DFT results

transition-state theory on r²SCAN+rVV10 predicts that a single Ru adatom on Sb-substituted Ta(110) (Sb in 1/4 of the top layer) (remark: not checked against measurements; the adatom is metastable, as it's lower once it enters or rearranges the surface; probably depends on the cell's size; the added element's arrangement is assumed; the prefactor is assumed, and may be tenfold off) has a Γex per path for adatom exchange with a surface atom at 25 °C of 7.2 s⁻¹, a Γex per path for adatom exchange with a surface atom at 100 °C of 1500 s⁻¹, a Γex per path for adatom exchange with a surface atom at 250 °C of 700000 s⁻¹ and a Γex per path for adatom exchange with a surface atom at 400 °C of 2.1e+07 s⁻¹. DD-RSH-CAM gives a Fe(i) center in tetragonal Al2SbAs [P-4m2] (ordered phase of the alloy) a nearest-neighbour Fe–Al distance, charge state +2 of 2.75 angstrom and a nearest-neighbour Fe–Al distance, charge state +1 of 2.67 angstrom.